First-principles data

K2NaLi3Ni2O4 (C222) was studied in PBEsol (remark: doubtful: the average over energy may be far from the value at the Fermi level itself, and can even change the other way), where its average DOS within approximately ±0.4 eV of the Fermi level equals 0.441 states/eV per atom. The neutral barium self-interstitial in BaPd2Cu3 (P6/mmm) (36-atom supercell, referenced to the pure elements) was studied in r2SCAN, where its formation energy E_f equals 2.19 eV.